First-principles data

We ran DFT (r2SCAN) on the C–C interstitial–interstitial complex in Rh (space group #225) (108-atom host supercell, solutes separated by 4.67 Å, no host atom adjacent to both, 6 rhodium atoms around each carbon) and found that its change in the relaxation volume on pairing is -0.1 Å³, its largest displacement of a host atom is 0.11 Å, its Bader charge of C is -0.55 e and its shortest C-Rh distance is 1.99 Å.
We ran vdW-DF2 on RuCpEt(CO)2 adsorbed on bare Mo(110) (intact molecule, surface coverage 0.89 nm^-2) (remark: the same calculation in r2SCAN+rVV10 missed its lab check) and found that its adsorption energy (negative if bound) is -1.84 eV.
When the etch step (*Si)3SiCl + HCl(g) → (*Si)2SiCl2 + *SiH (HCl breaking the Si-Si back bond) on Si(111):H with one H per top Si (in-plane supercell area: 1.15 nm2) is calculated with transition-state theory on r2SCAN+rVV10 (remark: this method missed its lab check on barriers; a higher saddle may lie on the way; a lower path may exist; other bonds change too), the log10 of the rate of crossing the barrier in s⁻¹ (from the gas at 1 Torr, per free site, 25 °C) is -27.9, the log10 of the rate of crossing the barrier in s⁻¹ (from the gas at 1 Torr, per free site, 250 °C) is -14.6, the log10 of the rate of crossing the barrier in s⁻¹ (from the gas at 1 Torr, per free site, 600 °C) is -7.4, the log10 of the rate constant of crossing the barrier in s⁻¹ (from the adsorbed state, 25 °C) is -21.3 and the log10 of the rate constant of crossing the barrier in s⁻¹ (from the adsorbed state, 250 °C) is -7.1.
When an ordered monolayer of the carboxylic acid C5H10O2 (R-COOH → RCOO* + H*, R = butyl, H* on a surface anion) on unmodified HfO2(001) in the monoclinic phase (3.79 × 10¹⁴ molecules/cm², 1 per cell) is calculated with optB88-vdW on rev-vdW-DF2 geometries (remark: this kind of calculation missed its lab check; such changes were mostly too negative; includes a rearrangement of the surface), the change in work function on coating (the step in the vacuum level, with no band bending) is -1.83 eV.
We ran r2SCAN-D4//ωB97X-D3(BJ) on the gas-phase protolysis Ir(Me-amd)(CO)2 + N2H4 → Ir(NH2NH)(CO)2 + HMe-amd (HMe-amd: N,N'-dimethylacetamidine, Me-amd: N,N'-dimethylacetamidinate) (remark: the same calculation in ωB97M-V missed its lab check on activation energies; the saddle lies below the separated products) and found that its activation enthalpy at 298 K (from separated reactants, singlet path) is -34.8 kJ/mol.
When cubic rocksalt (B1) GaN with 16.7% lutetium substitution on the cation sublattice (stress-free, Ga40Lu8N48 SQS supercell, one configuration) is calculated with DFT (PBEsol) (remark: the same calculation in r2SCAN+rVV10 missed its lab check), the energy relative to the wurtzite phase is 600.9 meV per formula unit.
We ran r2SCAN+rVV10 on one Co atom on free-standing pristine monolayer 1T-HfSe2 (at its deepest site) and found that its distance from the sheet's mid-plane is 1.04 Å, its Bader charge of Co is 0.10 e, its Hirshfeld moment of Co is 1.22 μB, its net spin moment is 1 μB, its shortest Co-Se distance is 2.32 Å and its shortest Co-Hf distance is 2.60 Å.
We ran harmonic transition-state theory on r2SCAN+rVV10//rev-vdW-DF2 on the reaction CH3CHCHC* → CH2CHCHC* + H* on Si-terminated ZrSi2(021) (axes c < a < b) (remark: the same calculation in rev-vdW-DF2 missed its lab check on barriers) and found that its log10 of the forward rate constant in s⁻¹ (200 °C) is -0.9, its log10 of the forward rate constant in s⁻¹ (300 °C) is 1.6, its log10 of the forward rate constant in s⁻¹ (400 °C) is 3.4 and its log10 of the backward rate constant in s⁻¹ (300 °C, per site at unit coverages) is -2.5.